First-principles data

crystal & system & method & mean V-N bond length [Å] & smallest intermolecular H–H separation [Å] & nearest C–H distance between neighboring molecules [Å] & smallest intermolecular C–C separation [Å] \\
\hline
solid V(C9H18N)4 (C9H18N has SMILES CC(C)(C)C(=[N-])C(C)(C)C) & molecular crystal, space group Pnna, 4 formula units per primitive cell & rev-vdW-DF2 & 1.821 & 2.07 & 2.88 & 3.74 \\